1. pyrochlore Sm2Zr2O7: r2SCAN meta-GGA average volume per atom 13.6 Å^3/atom
2. Zn3V2O8 in Cmce: r2SCAN meta-GGA average volume per atom 11.1 Å^3/atom
3. CsAsSe3 in P21, #4: r2SCAN meta-GGA bulk elastic modulus 14 GPa
4. β-TaON: r2SCAN meta-GGA depth of the hole polaron level 0.72 eV, STH binding energy 0.067 eV
5. N2S3O2 in C2/c, #15: r2SCAN+rVV10 crystal density 2.23 g cm⁻³, energy relative to competing phases 309 meV atom⁻¹, cohesive energy 3.66 eV per atom
6. Pr2InTe (praseodymium indium telluride) in Cmcm, #63: r2SCAN+rVV10 ΔEf -1.20 eV per atom
7. triclinic KGdMo2O8: r2SCAN+U ΔEf -2.52 eV per atom
8. intermetallic Lu2RuSn2 in Pbam, #55: r2SCAN meta-GGA area-averaged γ of the equilibrium crystal shape (ECS) 1.18 J/m2, percentage area of the main crystallographic form in the equilibrium habit 32.1 %, flatness of the Wulff polyhedron 1.06, crystal elongation from the Wulff construction 1.22, sphericity of the Wulff shape 0.95, energy of formation of a 5 nm nanocrystal -0.379 eV per atom
9. orthorhombic antiperovskite Ca3SiO in Pnma, #62: r2SCAN meta-GGA ΔEf -1.64 eV per atom
10. GdBN2 in R-3c: r2SCAN+rVV10 (remark: the magnetic order is undecided) net magnetic moment μ 0.58 μ_B/atom
11. Pb3(BO3)2 in C2/m, #12, scheme: MBD-FI, parts: layers: HSE06 without dispersion (on r2SCAN+rVV10's structures) exfoliation energy E_exf at the HSE06 level with no vdW term 1.6 meV Å⁻²
12. pseudowollastonite-type SrSiO3: HSE06 hybrid DFT calculated bandgap energy 6.40 eV